GGA-PBEsol gives rock-salt HfN(001) (Fm-3m) (d_slab = 9.0 Å) a surface energy of 1.77 J/m2.
GGA-PBE gives Ni4Pt3(100) (C2/m) (d_slab = 5.3 Å) a surface energy of 2.05 J/m2.
r²SCAN predicts that NiSi(100) (Pmmn) (d_slab = 8.9 Å) (remark: doubtful: it includes the strain energy of another functional's geometry) has a surface energy of 1.62 J/m2.
GGA-PBEsol gives the (001) surface of BaSi (Cmcm) (10.2 Å film) a surface energy of 0.65 J/m2.
GGA-PBEsol predicts that BaSiN2(001) (Cmce) (d_slab = 11.3 Å) has a surface energy of 1.46 J/m2.
GGA-PBEsol predicts that rutile IrO2(001) (d_slab = 4.7 Å) has a surface energy of 2.92 J/m2.
PET-OMat-S (machine-learned potential) predicts that NiCo4Fe5(110) (P4/mmm) (d_slab = 4.0 Å) has a surface energy of 2.14 J/m2.
GGA-PBE predicts that Al3PAs2(100) (I-4m2) (d_slab = 4.0 Å) has a surface energy of 0.61 J/m2.
GGA-PBEsol predicts that rock-salt TiN(110) (d_slab = 9.0 Å) (remark: doubtful: it includes the strain energy of another functional's geometry) has a surface energy of 2.92 J/m2.
GGA-PBE gives the (0001) surface of Cu3Sn (P63/mmc) (6.5 Å film) a surface energy of 0.92 J/m2.
DFT-LDA predicts that AlBNAs(11-20) (R3m) (d_slab = 4.9 Å) (remark: doubtful: it includes the strain energy of another functional's geometry) has a surface energy of 1.57 J/m2.
r²SCAN gives Ga2Cs2Br3Cl3(110) (Fmm2) (d_slab = 11.3 Å) (remark: doubtful: it includes the strain energy of another functional's geometry) a surface energy of 0.13 J/m2.
AM05 gives the (001) surface of PbCrO4 (P21/c) (6.9 Å film) (remark: doubtful: it includes the strain energy of another functional's geometry) a surface energy of 0.18 J/m2.
MACE-MPA-0 (machine-learned potential) gives AlZnPd(110) (F-43m) (d_slab = 6.2 Å) a surface energy of 0.88 J/m2.
MACE-MPA-0 (machine-learned potential) predicts that 6H-ZnS(10-10) (d_slab = 10.8 Å) has a surface energy of 0.77 J/m2.
GGA-PBEsol predicts that CuAuSb2(10-10) (P-3m1) (d_slab = 3.7 Å) has a surface energy of 0.42 J/m2.